BiTlTe2 (I4/mcm); PET-MAD-S 1.6 (machine-learned potential); V/N: 36.2 A^3/atom